Simulation summary

| formula | space group | case | functional | remark | result |
|---|---|---|---|---|---|
| GaN (10-10) face with all top gallium sites singly occupied by NH2 and all top nitrogen sites singly occupied by hydrogen | - | adsorbed product of the step N-H* + SiMe3(NMe2) → N-SiMe3* + HNMe2, adsorbed at an areal density of 1.01/nm² | r²SCAN on r²SCAN+rVV10 geometries | the product may have lower forms | adsorbate-induced vacuum level shift relative to the adsorbate-free surface 0.10 eV |
| a free-standing (-111) film of 3 cation layers cut from monoclinic (P21/c) HfO2 | - | with 4 H2O taken up on each face per 44 Å² cell | r²SCAN+rVV10 | not checked against measurements; some molecules are loosely bound and turn easily; sensitive to the arrangement of H | mean bond distance from O to its 3 nearest-neighbor cations at the surface where the vacuum level is higher 2.12 angstrom; ⟨q_Bader⟩ of O bound to 3 cations at the higher-E_vac surface -1.32 e; mean bond distance from O to its 4 nearest-neighbor cations at the surface where the vacuum level is higher 2.18 angstrom; ⟨q_Bader⟩ of O bound to 4 cations at the higher-E_vac surface -1.35 e; mean bond length of OH with 1 nearest-neighbour cation at the face of higher vacuum energy 2.15 angstrom; mean Bader charge on OH coordinated to 1 cation on the higher-vacuum-level side -0.69 e |
| gas-phase dissociative electron attachment e⁻ + ZnF(acac) → Zn(acac) + F⁻ | - | acac: acetylacetonato | r²SCAN-D4//ωB97X-D3(BJ) | not checked against measurements | thermochemical threshold at 0 K 1.97 eV |
| HfCo2Si2 | I4/mmm | - | RPBE | not checked against measurements | G/A (ballistic) across (001) 0.754 ×10¹⁵ S/m²; G/A (ballistic) across (100) 0.502 ×10¹⁵ S/m²; G/A (ballistic) across (110) 0.483 ×10¹⁵ S/m²; G/A (ballistic) across (101) 0.538 ×10¹⁵ S/m²; G/A (ballistic) across (111) 0.510 ×10¹⁵ S/m²; direction-averaged specific Sharvin conductance 0.592 ×10¹⁵ S/m² |